Simulation summary

AlN(0001), with OH on three in four of the top Al atoms and H2O on the rest, reacted HNMe2 (turned into C2H8N (with H from the slab, with no bond to the surface)), coverage 1.00 per nm²
functional: r2SCAN on r2SCAN+rVV10 geometries
remark: the slab has an unscreened polarization field; the surface is metastable, as it has a lower form; other products may be lower
adsorption-induced vacuum level shift ΔE_vac (relative to the surface without adsorbate): -1.07 eV

clean monoclinic ZrO₂(1̄11) slab, adsorbed product of the step ZnEt* → Zn* + Et* (earlier: ZnEt2 dissociates at its bond to Et), adsorbed at an areal density of 0.75/nm²
functional: r2SCAN on r2SCAN+rVV10 geometries
remark: the product may have lower forms
adsorption-induced vacuum level shift ΔE_vac (relative to the surface without adsorbate): -0.31 eV

fluorinated wurtzite ZnO(10-10), with 11.9 F per nm², intact adsorbed HfCl4, coverage 0.75 per nm²
functional: r2SCAN on r2SCAN+rVV10 geometries
remark: the surface is metastable, as it has a lower form; at best metastable, as a reacted form is lower; a bond of the surface opens
adsorption-induced vacuum level shift ΔE_vac (relative to the surface without adsorbate): -0.11 eV

bare amorphous Al₂O₃ substrate, reacted CF2 (split into CF (on Al and O) and F (on Al)), adsorbed at an areal density of 0.90/nm²
functional: r2SCAN on r2SCAN+rVV10 geometries
remark: one small patch, and a learned potential made the glass; other products may be lower
adsorption-induced vacuum level shift ΔE_vac (relative to the surface without adsorbate): 0.41 eV

Ge(100)-(2×1) with every dimer capped by one SH and one H, the SH groups aligned on one side of the row, adsorbed product of the step S-H* + HfCl4 → S-HfCl3* + HCl, adsorbed at an areal density of 0.78/nm²
functional: r2SCAN on r2SCAN+rVV10 geometries
remark: the product may have lower forms
adsorption-induced vacuum level shift ΔE_vac (relative to the surface without adsorbate): 0.25 eV

Si(110) slab with every first-layer Si singly terminated by H, reacted NF3 (split into F2HN (with H from the slab, with no bond to the surface) and F (on Si)), adsorbed at an areal density of 0.80/nm²
functional: r2SCAN on r2SCAN+rVV10 geometries
remark: other products may be lower
adsorption-induced vacuum level shift ΔE_vac (relative to the surface without adsorbate): 0.30 eV

amorphous InGaZnO₄ bearing 6.9 OH groups per square nanometer, reacted SiH2(NEt2)2 (turned into C8H23N2Si (with H from the slab, on Ga and O)), adsorbed at an areal density of 0.43/nm²
functional: r2SCAN on r2SCAN+rVV10 geometries
remark: one small patch, and a learned potential made the glass; the surface is metastable, as it has a lower form; other products may be lower
adsorption-induced vacuum level shift ΔE_vac (relative to the surface without adsorbate): -0.42 eV

bare TiO₂ anatase (101) surface, intact adsorbed BF3, adsorbed at an areal density of 0.86/nm²
functional: r2SCAN on r2SCAN+rVV10 geometries
adsorption-induced vacuum level shift ΔE_vac (relative to the surface without adsorbate): 0.87 eV

Si₀.₅Ge₀.₅(100)-(2×1):Cl with one Cl per dimer atom, intact adsorbed RuO4, adsorbed at an areal density of 0.82/nm²
functional: r2SCAN on r2SCAN+rVV10 geometries
remark: one random arrangement of the alloy; at best metastable, as a reacted form is lower; a bond of the surface opens
adsorption-induced vacuum level shift ΔE_vac (relative to the surface without adsorbate): 0.04 eV

hydroxylated (1̄11) facet of m-HfO₂ bearing 2.3 terminal and 2.3 bridging OH groups plus 2.3 adsorbed H₂O per nm², reacted Sn(NMe2)4 (turned into C8H25N4Sn (with H from the slab, on Hf and O)), adsorbed at an areal density of 0.76/nm²
functional: r2SCAN on r2SCAN+rVV10 geometries
remark: other products may be lower
adsorption-induced vacuum level shift ΔE_vac (relative to the surface without adsorbate): -0.35 eV

α-cristobalite SiO2(101) with 4.9 single silanols per nm², adsorbed product of the step O-H* + MnCp2 → O-Mn(C5H5)* + CpH, coverage 0.61 per nm²
functional: r2SCAN on r2SCAN+rVV10 geometries
remark: the product may have lower forms
adsorption-induced vacuum level shift ΔE_vac (relative to the surface without adsorbate): -0.08 eV

bare InAs(110), adsorbed product of the step H2S → SH* + H* (H2S dissociates at a bond to H), coverage 0.64 per nm²
functional: r2SCAN on r2SCAN+rVV10 geometries
remark: the product may have lower forms
adsorption-induced vacuum level shift ΔE_vac (relative to the surface without adsorbate): 0.27 eV

unterminated 4H-SiC(112̄0) surface, reacted GaMe3 (split into C2H6Ga (on C) and CH3 (on Si)), adsorbed at an areal density of 0.93/nm²
functional: r2SCAN on r2SCAN+rVV10 geometries
remark: other products may be lower
adsorption-induced vacuum level shift ΔE_vac (relative to the surface without adsorbate): -0.67 eV

β-Si3N4(0001) with 6.0 OH and 6.0 NH per nm², intact adsorbed GaMe3, coverage 0.67 per nm²
functional: r2SCAN on r2SCAN+rVV10 geometries
remark: the surface is metastable, as it has a lower form
adsorption-induced vacuum level shift ΔE_vac (relative to the surface without adsorbate): -0.11 eV

clean (110) surface of In₀.₅Ga₀.₅As, reacted XeF2 (split into Xe (with no bond to the surface), F (on Ga) and F (on As)), adsorbed at an areal density of 0.69/nm²
functional: r2SCAN on r2SCAN+rVV10 geometries
remark: the alloy is an ordered stand-in; other products may be lower
adsorption-induced vacuum level shift ΔE_vac (relative to the surface without adsorbate): 0.20 eV

hydroxylated β-Ga2O3(010), with 5.8 terminal OH and 5.8 bridging OH per nm², adsorbed product of the step O-H* + AlMe3 → O-AlMe2* + CH4, coverage 0.73 per nm²
functional: r2SCAN on r2SCAN+rVV10 geometries
remark: the product may have lower forms
adsorption-induced vacuum level shift ΔE_vac (relative to the surface without adsorbate): 0.36 eV

GaN(10-10), with one NH2 on each top Ga and one H on each top N, adsorbed product of the step N-H* + GaMe3 → N-GaMe2* + CH4, coverage 1.01 per nm²
functional: r2SCAN on r2SCAN+rVV10 geometries
remark: the product may have lower forms
adsorption-induced vacuum level shift ΔE_vac (relative to the surface without adsorbate): 0.09 eV

bare zinc-blende ZnS(110), intact adsorbed EtOH, adsorbed at an areal density of 0.82/nm²
functional: r2SCAN on r2SCAN+rVV10 geometries
adsorption-induced vacuum level shift ΔE_vac (relative to the surface without adsorbate): -0.60 eV

OH-terminated bixbyite In₂O₃(111) with a bridging OH density of 3.4 nm⁻², adsorbed product of the step OH* + HCOOH → O2CH* + H2O, adsorbed at an areal density of 0.56/nm²
functional: r2SCAN on r2SCAN+rVV10 geometries
remark: the product may have lower forms
adsorption-induced vacuum level shift ΔE_vac (relative to the surface without adsorbate): 0.17 eV